Computed values

## TlBr3 [R-3, No. 148]
HSE06 results
calculated least direct gap: 2.53 eV
calculated band gap with spin-orbit coupling: 2.28 eV
calculated least direct gap with spin-orbit coupling: 2.39 eV

## HgReO4 [P21/c, No. 14]
HSE06 results
calculated least direct gap: 3.60 eV
calculated band gap with spin-orbit coupling: 3.58 eV
calculated least direct gap with spin-orbit coupling: 3.58 eV

## SrGeP2 [C2/c, No. 15]
HSE06 results
calculated least direct gap: 1.64 eV
calculated band gap with spin-orbit coupling: 1.59 eV

## K3AgPu2O9 [P-3m1, No. 164]
HSE06 results
calculated least direct gap: 2.10 eV